First-principles data

| Formula | Case | Theory | Remark | Strongest-binding-site segregation energy, relative to the most stable site in bulk Mo (negative if bound) [eV] |
|---|---|---|---|---|
| Ni at the Σ17 (530)[001] symmetric tilt grain boundary in bcc Mo | 1.15 solute atoms per nm² | PBEsol | the same calculation in r2SCAN missed its lab check | -1.16 |